DFT results

Within LAK on r2SCAN geometries, an O atom (neighbours Ga at 1.86 Å (which has 4 O), Ga at 1.87 Å (3 O), Ga at 1.94 Å (4 O); 3.0 Å from the defect) at an O vacancy holding two H (charge +1; as H2; the missing O was bonded to 1 Ga and 2 Zn; nearest metals Ga at 1.8 Å, Zn at 2.6 Å, Zn at 2.8 Å, In at 3.1 Å and Ga at 3.7 Å) in underdense amorphous InGaZnO₄ of density 4.75 g/cm³ (remark: not checked against measurements; a learned potential made the glass; the structure isn't a minimum in HSE06; this form is never the stable one in HSE06) is found to have a ¹⁷O Fermi contact term of -47.3 MHz, an oxygen-17 principal hyperfine parameter A of smallest magnitude of -35.6 MHz, a ¹⁷O HFC tensor principal value of intermediate magnitude of -35.9 MHz and a ¹⁷O hyperfine coupling Azz (largest-magnitude principal value) of -70.2 MHz.
Within HSE06-D3(BJ)//r2SCAN+rVV10 with a CCSD(T) cluster correction, the etch step (*O)2SiF2 + CH3F(g) → (*O)SiF3 + *OCH3 (CH3F breaking the Si-O back bond) on α-quartz SiO₂(0001) with 9.7 × 10¹⁴ F atoms/cm² (cell area 1.44 nm²) (remark: not checked against measurements) is found to have an adsorption energy ΔE_ads of the unreacted species (more negative = more strongly bound) of -0.18 eV and a ΔE (separated reactants → product) of 0.47 eV.